When GaVO4 (gallium vanadate) [Cmcm, no. 63] is calculated with r²SCAN+rVV10, the cell volume per atom is 11 A^3/atom.